First-principles data

Within r2SCAN+rVV10//rev-vdW-DF2, solid Ga2(C2H6NO)2(Et)4 (C2H6NO has SMILES NCC[O-]) (molecular solid, space group: P21/c, formula units per primitive cell: 2, packing: hypothetical, from the Al analog) (remark: the same calculation in rev-vdW-DF2 missed its lab check on differences between like compounds; melting and decomposition are ignored; the molecule's bonding changes as it leaves the crystal) is found to have a log₁₀(P_sat/Pa) at 25 °C of -4.1, a log₁₀(P_sat/Pa) at 50 °C of -2.4, a log₁₀(P_sat/Pa) at 100 °C of 0.3, a log₁₀(P_sat/Pa) at 150 °C of 2.3 and a sublimation point at 1 Torr of 417 K.
An O atom (bonded to 2 Si at 1.61 to 1.63 Å with an angle of 136°; 3.3 Å from the defect's centre; 1.4 Å into the amorphous SiO2 from the interface) at a Ge dangling bond (backed by two Si and one Ge) (charge 0; spin moment 1 μB; 0.9 Å into the Si0.5Ge0.5 from the interface) in a stack of SiO2 on the (001) surface of relaxed Si0.5Ge0.5 was studied in r2SCAN ΔSCF on HSE06 geometries (remark: atoms' shifts narrowly missed their lab check; one small model of the interface; the alloy is an ordered stand-in; the mean of any spin-split line), where its O 1s BE shift (reference: mean peak position inside the amorphous SiO2, defect absent) equals -0.69 eV.
An ordered monolayer of the alcohol C10H5F17O (R-OH → RO* + ½ H2, R = 1H,1H,2H,2H-perfluorodecyl) on unfunctionalized TiN(100) (surface density 3.2 molecules per nm², 2 in each cell) was studied in rev-vdW-DF2 (remark: this kind of calculation missed its lab check; such changes were mostly too negative), where its WF shift vs. uncoated substrate equals 0.82 eV.
Within r²SCAN, wurtzite CdS (P63mc) with Br on 2.78% of the S sites (5.5×10²⁰ cm⁻³) (periodic array of neutral dopants, at the undoped r2SCAN+rVV10 lattice, no spin-orbit coupling) (remark: the same calculation in HSE06 missed its lab check) is found to have a Burstein–Moss shift of the undoped host at the same electron concentration in the rigid-band approximation of 1.090 eV, an optical effective mass of the undoped host in the rigid-band approximation at the same electron concentration of 0.375 m_0 and a rigid-band unscreened plasma energy of the pristine host at equal electron density of 1.43 eV.